[a collision-limit estimate on PBE0-D3(BJ) with Lindemann falloff] the gas-phase reaction Si(CH3)3(OCH(CH2N(CH3)2)(CH3)) → Si(CH3)3(OCH(CH2NCH3)(CH3)) + CH3 (remark: not checked against measurements): log10 of an upper bound on the rate constant in s⁻¹ (300 °C, in 100 Pa of N2) = -8.6
[a collision-limit estimate on CCSD(T)//PBE0-D3(BJ) with Lindemann falloff] the gas-phase reaction MoOBr4 → MoOBr3 + Br (remark: not checked against measurements): log10 of an upper bound on the rate constant in s⁻¹ (300 °C, in 100 Pa of N2) = 2.7
[a collision-limit estimate on ωB97M(2)//PBE0-D3(BJ) with Lindemann falloff] gas-phase reaction Ir(acac)(cod) → Ir(cod) + acac, acac: acetylacetonate, cod: 1,5-cyclooctadiene (remark: not checked against measurements): log10 of an upper bound on the rate constant in s⁻¹ (300 °C, in 100 Pa of N2) = -25.1
[a collision-limit estimate on ωB97M-V//PBE0-D3(BJ) with Lindemann falloff] gas-phase reaction WO2 → WO + O (remark: not checked against measurements; unsure, as CCSD(T) disagrees; spin-contaminated; spin-orbit coupling is treated only roughly; a ground state's spin is unsure): log10 of an upper bound on the rate constant in s⁻¹ (300 °C, in 100 Pa of N2) = -47.5
[a collision-limit estimate on CCSD(T)//PBE0-D3(BJ) with Lindemann falloff] gas-phase reaction Mo((CH3)3CN)2Cl2 → Mo((CH3)3CN)Cl2 + (CH3)3CN (remark: not checked against measurements; a species has a lower, rearranged form): log10 of an upper bound on the rate constant in s⁻¹ (300 °C, in 100 Pa of N2) = -19.7
[a collision-limit estimate on PBE0-D3(BJ) with Lindemann falloff] gas-phase reaction Al(acac)I2 → AlI2 + acac, acac: acetylacetonate (remark: not checked against measurements): log10 of an upper bound on the rate constant in s⁻¹ (300 °C, in 100 Pa of N2) = -28.3
[a collision-limit estimate on ωB97M-V//PBE0-D3(BJ) with Lindemann falloff] the gas-phase reaction CH3CH(CH3)OH → CH3CHOH + CH3 (remark: not checked against measurements): log10 of an upper bound on the rate constant in s⁻¹ (300 °C, in 100 Pa of N2) = -13.8
[a collision-limit estimate on ωB97M(2)//PBE0-D3(BJ) with Lindemann falloff] the gas-phase reaction Al(hfac)(CH3)2 → Al(hfac)(CH3) + CH3, hfac: hexafluoroacetylacetonate (remark: not checked against measurements): log10 of an upper bound on the rate constant in s⁻¹ (300 °C, in 100 Pa of N2) = -5.8
[a collision-limit estimate on PBE0-D3(BJ) with Lindemann falloff] the gas-phase reaction Zn(C2H5)Br → ZnBr + C2H5 (remark: not checked against measurements): log10 of an upper bound on the rate constant in s⁻¹ (300 °C, in 100 Pa of N2) = -6.9
[a collision-limit estimate on PBE0-D3(BJ) with Lindemann falloff] the gas-phase reaction POF3 → PF3 + O (remark: not checked against measurements; the products need a change of spin): log10 of an upper bound on the rate constant in s⁻¹ (300 °C, in 100 Pa of N2) = -32.2
[a collision-limit estimate on PBE0-D3(BJ) with Lindemann falloff] gas-phase reaction NbCl3 → NbCl2 + Cl (remark: not checked against measurements): log10 of an upper bound on the rate constant in s⁻¹ (300 °C, in 100 Pa of N2) = -24.1
[transition-state theory on CCSD(T)//PBE0-D3(BJ) with Lindemann falloff] gas-phase reaction Ni(Me-amd)2 → Ni(CH3NC(CH3)NCH2) + HMe-amd, HMe-amd: N,N'-dimethylacetamidine, Me-amd: N,N'-dimethylacetamidinate (remark: the same calculation in ωB97M-V missed its lab check on main-group rates; the saddle lies below the separated products; the program warned about an electronic state; a large T1 diagnostic; a ground state's spin is unsure; a bond opens before this saddle, over an unknown barrier): log10 of an upper bound on the rate constant in s⁻¹ (300 °C, in 100 Pa of N2) = -5.6